crystal, symmetry, functional, remark, result
Cs2Cu3ZrF12, R-3m, HSE, -, size of the largest magnetic moment inside any copper atomic sphere 0.82 μ_B
Pd2Be, I4/mmm, r²SCAN, "metallic, and in good metals electrons carry most of the heat", electronic heat conductivity λe at room temperature by the Wiedemann–Franz–Lorenz law 210 W/mK; Pugh's ductility index (B/G) 2.61; speed of longitudinal sound waves 5.28 km s⁻¹; shear wave velocity 2.66 km s⁻¹; average sound speed v_avg 2.98 km s⁻¹; Debye temp. 384 K; minimum lattice thermal conductivity 1.1 W/mK
Fe4Ni3Pt, Pmma, r²SCAN, -, saturation magnetisation μ_0M_s 1.72 T; spin polarization P at the Fermi energy -57 %
ordered Ta0.5Nb0.5Ga, Pmc21, r²SCAN, -, ε′(633 nm) 4.1; imaginary dielectric function ε2(633 nm) 21
Na2HoErS4, P2/m, HSE, 4f levels left out, computed Eg^dir 3.23 eV
Eu2Au6Al3, R-3c, r²SCAN, -, average net Bader charge per Eu atom 1.47 e; average net Bader charge per Au atom -1.30 e; average net Bader charge per Al atom 1.63 e
Sc2PtCu, Fm-3m, r²SCAN, -, lightness (L*) 67; CIE 1976 a* coordinate 5; color parameter b* 19; C*ab 19
Li2Cr3(P2O7)2, P-1, r2SCAN+U shifted to the HSE06 gap, -, "direct-transition absorption onset at α = 1 × 10⁴ cm⁻¹ 4.72 eV; computed excess of the optical onset over the energy gap 0.09 eV; direct-transition absorption onset at α = 10 × 10⁴ cm⁻¹ 7.24 eV; optical absorption coefficient for vertical transitions at a wavelength of 589 nm 0.00 per μm; ideal solar cell efficiency η (thickness L = 0.5 μm, direct absorption) 0.0 %"
Co3Rh2, Immm, r²SCAN, -, mean imaginary part of the interband dielectric function from 800 to 2500 nm 46
CaAu12In6, R-3, r²SCAN, -, ρλ along the worst axis 19.2 ×10⁻¹⁶ Ω m²
Al2(AsO4)(OH)3, C2/m, r²SCAN, -, electron DOS mass mde 0.52 m_0; conduction band effective density of states Nc at room temperature 9.5e+18 per cm³; energy separation to the next conduction band 1.31 eV; hole effective mass 3.5 m_0; hole density-of-states effective mass 5.5 m_0; NV (300 K) 3.3e+20 per cm³
germanium phosphide, P-3m1, r2SCAN+rVV10, -, mean atoms-in-molecules (AIM) basin volume for Ge 17.4 Å3; mean atoms-in-molecules (AIM) basin volume for P 21.7 Å3